First-principles data

crystal & symmetry & system & method & remark & result \\
\hline
tetragonal MoTa₂Zn & P4/mmm & In on the Zn site, on 1 of 8 sublattice sites & PBEsol & - & substitution energy 0.59 eV \\
monoclinic BiGdO₂S & Cm & - & MACE-MPA-0 (machine-learned potential) & - & elastic Debye temperature θD 203.3 K \\
durangite (AlAsFNaO₄) & - & neutral interstitial He atom, supercell size: 32 atoms & r2SCAN & - & calculated largest energy gap near the Fermi level 4.731 eV; calculated energy of the lowest unoccupied state relative to the highest occupied state 4.731 eV \\
triclinic AsGe₂HgP₃Zn & P1 & - & PBEsol+D3(BJ) & doubtful: it includes the strain energy of another functional's geometry & energy of mixing ΔE_mix (reference states: Hg₂Ge₂P₃As and Zn₂Ge₂P₃As, both in space group C2) 6.562 meV/atom \\
hexagonal MoN & P6₃/mmc & Cl on the N site, doped with 25% chlorine & r2SCAN & doubtful & lattice parameter c 13.21 Å; relative variation of the volume per atom 18.36 % \\
hexagonal Mg₂Ni₃Sc₃ & P6₃/mcm & neutral Mg vacancy, 32-atom supercell, referenced to the pure elements & vdW-DF3-opt1 & doubtful: it includes the strain energy of another functional's geometry & defect formation energy 1.56 eV \\
orthorhombic Cu₃NbS₂Te₂ & Cmm2 & I on the Te site, on 1 of 8 sublattice sites & r2SCAN & - & substitution energy 0.97 eV \\
NdRu2Ge2 & I4/mmm & (100) surface, 6.3 Å film & r2SCAN+rVV10 & - & work function 4.28 eV \\
Ba2Nb5O9 & P4/mmm & Lu substituting for Ba, 1 in 4 & r2SCAN+SOC & - & DOS within ~0.4 eV of EF 0.236 states/eV per atom \\
tetragonal Ga₂SiV₅ & I4/mcm & - & r2SCAN & - & unit-cell parameter a 6.308 Å; lattice parameter c 10.91 Å \\
Cr₂V₃W₆ & - & (110) surface slab, approximately 8 Å thick, indexed in the ordered unit cell, with Mo on the outermost Cr sites & vdW-DF3-opt2 & - & work function 4.74 eV \\
hexagonal Mo₂S₈SnTa & P6̄m2 & neutral Mo vacancy, supercell size: 36 atoms & rev-vdW-DF2 & - & DOS within ~0.4 eV of EF 0.294 states/eV per atom \\